Computed values

Q: What does r²SCAN give for LaPd [P21/m]?
A: The computed E$_{gap}$ is 0.0 eV.